DFT results

| Crystal | Space group | Case | Method | Calculated bandgap [eV] |
|---|---|---|---|---|
| ullmannite-type IrBiSe (001) | - | 9.4 Å slab | HSE12s+SOC | 0.35 |
| monoclinic Hf3SnSe8 | P2/m | - | HISS | 0.82 |
| hexagonal Sc2Co3In | P63/mmc | - | rev-vdW-DF2 | 0.00 |
| tetragonal Cs2AuMnBr6 | I4/mmm | - | HISS | 1.17 |
| tetragonal ScRuCoP2 (100) | I-4m2 | 7.6 Å slab | HSE | 0.00 |
| tetragonal HfTaN (100) | P4/nmm | 4.9 Å slab | HSE | 0.00 |
| tetragonal Rh2Pt3 (101) | I4/mmm | 8.1 Å slab | HSE03 | 0.00 |
| tetragonal MnCo3Al4 (110) | P4/mmm | 4.0 Å slab | WC | 0.00 |
| InAl2BAs4 | R3m | (11-20) surface, 7.9 Å film | HSE | 1.47 |
| monoclinic Mg4CuGa (001) | C2/c | 9.5 Å slab | HSE | 0.00 |
| Ga2SiSe | I-42d | (110) surface, 6.0 Å film | HISS | 0.99 |
| tetragonal BeZnCuGaS4 | I-4 | - | LDA | 1.90 |
| tetragonal Pt3AuZn4 (110) | P4/mmm | 8.1 Å slab | HSE | 0.00 |
| trigonal Mn2Ga2Sn (0001) | P-3m1 | 9.9 Å slab | PBEsol+DMFT | 0.00 |
| Co3Pd | I4/mmm | - | r²SCAN+rVV10 | 0.00 |
| orthorhombic ZrCoSi | Pnma | - | r²SCAN+SOC | 0.00 |